DFT results

HSE06 on r2SCAN geometries gives an O atom (bonded to 2 Ga and 1 Zn; 3.04 Å from the defect) at an O vacancy (charge +2; the missing O was bonded to 1 In, 1 Ga and 1 Zn; nearest metals Ga at 2.1 Å, Zn at 2.1 Å, In at 2.5 Å, Ga at 3.0 Å and Zn at 3.4 Å) in amorphous InGaZnO₄ (a-InGaZnO₄) (remark: such values missed their lab check; a learned potential made the glass) a ¹⁷O C_Q of 5.16 MHz.